Crystal  Space group  Method  Electron occupation of the 5d subshell per cerium atom  Electron occupation of the 4f subshell per cerium atom  Mean energy of the filled cerium 4f states measured from the valence band edge [eV]  Electron occupation of the 3d subshell per zinc atom  Mean energy of the filled zinc 3d states measured from the valence band edge [eV]  Electron occupation of the 3p subshell per sulfur atom
ZnCeSr$_2$S$_5$  Cmc2$_1$  r²SCAN  2.2  1.0  -1.00  10  -6.00  5.0